DFT results

1. rock-salt MgO, antimony substitutional on magnesium (Sb_{Mg}), 1-in-27 replacement: AM05 (remark: doubtful: it includes the strain energy of another functional's geometry) substitution energy 8.37 eV
2. cubic AlP, arsenic substitutional on phosphorus (As_{P}), 1-in-27 replacement: PBE+D3(BJ) (remark: doubtful: it includes the strain energy of another functional's geometry) substitution energy 0.38 eV
3. zinc-blende CdS (F-43m), bromine substitutional on sulfur (Br_{S}), 1-in-16 replacement: revPBE (remark: doubtful: it includes the strain energy of another functional's geometry) substitution energy 0.49 eV
4. PbCdSSe (P3m1), Bi substituting for Cd, 1 in 9: LDA (remark: doubtful: it includes the strain energy of another functional's geometry) substitution energy 0.83 eV